Within r2SCAN+rVV10 + harmonic transition-state theory on rescaled r2SCAN geometries and vibrations, He migration by the interstitial mechanism in TiSi2 [Cmcm] (in the slowest direction, along [010]) (remark: not checked against measurements; the barrier within one plane is at rougher settings; most of the impurity would be trapped at vacancies, so a measured diffusivity would be lower; reaching this path from the most stable site may cost more) is found to have a log₁₀ D (D in m²/s) at 100 °C of -27.3, a log₁₀ D (D in m²/s) at 400 °C of -17.0, a log₁₀ D (D in m²/s) at 800 °C of -12.3, an apparent activation energy of the diffusion coefficient at 400 °C of 1.71 eV and a log10 of the diffusion pre-exponential factor D0 (m²/s) at 400 °C of -4.2.